ScTiO in P4/nmm was studied in HSE (remark: without LO-TO splitting), where its highest zone-center phonon frequency equals 431 cm⁻¹.

Experiment gives SnO2 (rutile, P42/mnm) a highest zone-centre phonon of 782 cm⁻¹ (single crystal, B2g, Raman active). Within HSE, tin dioxide (SnO2) in Pbca, #61 (remark: without LO-TO splitting) is found to have a highest zone-center phonon frequency of 755 cm⁻¹.